Calculated properties

Formula  Space group  Case  Method  Remark  Result
monoclinic Sc2BiSe  C2/m, #12  -  HSE06  -  atomic volume 23.3 Å^3/atom
orthorhombic InGaSe3  Cmc21, #36  -  N12  -  directionally averaged hole effective mass (harmonic mean) 0.646 m₀
rhombohedral Y7FeI12  R-3, #148  Ti at the Y position (6-fold site), 1 out of 14  r²SCAN  -  unit-cell edge length a 15.58 Å; c 10.63 Å; mean dopant-site bond length (CN = 6) 2.950 Å; relative variation of the volume per atom -1.583 %
Ti2CN  P3m1  -  HSEsol  -  average DOS within approximately ±0.4 eV of the Fermi level 0.232 states/eV per atom
orthorhombic Ni2Pt2Ag5  Immm, #71  -  HSE06  -  net magnetic moment μ 0.30 μB/atom
tetragonal Ni10AlGaAs2  I4/mmm, #139  -  r²SCAN  -  mass per unit volume 8.325 g/cc; nearest-neighbor distance averaged over all atoms 2.371 Å; unit-cell edge length a 5.123 Å; c 12.67 Å; average distance d_avg from Ga to the 12 nearest atoms 2.520 Å; average distance d_avg from Al to the 12 nearest atoms 2.515 Å
Nb8Pt  I4/mmm  -  HSEsol  -  calculated band gap E_g 0.00 eV
hexagonal Nb2Co3Ge  P63/mmc, #194  -  PBEsol  -  average DOS within approximately ±0.4 eV of the Fermi level 1.181 states/eV per atom
OsCl4  Cmmm  -  HISS  -  calculated largest E_g near the Fermi energy 2.832 eV; calculated E_gap (HOMO-LUMO) 2.832 eV; maximum site-projected spin moment 1.352 Bohr magnetons
tetragonal GaAl5As6  P-4m2, #115  neutral Ga-on-Al antisite (site 2 of 3), 48-atom supercell  r²SCAN  -  E_onset (α = 10 μm⁻¹) 2.965 eV; reflectance R at λ = 589 nm 29.32 %; n at 589 nm 3.362; extinction coefficient k at 589 nm 0.023; n at 193 nm 1.315; extinction coefficient k at 193 nm 2.746
orthorhombic Ba5Sr3Ca2Zn2  Imm2, #44  -  MS-B86bl  -  average DOS within approximately ±0.4 eV of the Fermi level 1.216 states/eV per atom
tetragonal Cd2SSe(110) surface  I41/amd, #141  3.9 Å thick layer  HISS  doubtful: this k-mesh is coarse for a metal  ionization potential 6.15 eV